Calculated properties

When Ag₂S₃ (space group R3̄m) (7.5 GPa) is calculated with r2SCAN+D4, the mean density of states in a window of roughly ±0.2 eV centred on EF is 0.391 states/eV per atom.
We ran DFT (r2SCAN) on V5Ru2Fe (space group I4/mmm) (-1% uniaxial strain along [001]) and found that its mean density of states in a window of roughly ±0.2 eV centred on EF is 0.734 states/eV per atom, its strain energy is 1.622 meV/atom and its σ_uniaxial (tensile > 0) is -3.848 GPa.
We ran DFT (r2SCAN) on TiP (space group I4₁md) and found that its mean density of states in a window of roughly ±0.2 eV centred on EF is 0.521 states/eV per atom, its ⟨vF⟩ is 2.618 10⁵ m/s, its spin polarization near the Fermi level is -4.80 % and its maximum local spin moment is 0.554 μ_B.
When Co₃Ni (space group R3̄m) is calculated with DFT-PBEsol, the mean density of states in a window of roughly ±0.2 eV centred on EF is 1.068 states/eV per atom, the ⟨vF⟩ is 3.105 10⁵ m/s, the spin polarization near the Fermi level is -71.93 % and the maximum local spin moment is 1.730 μ_B.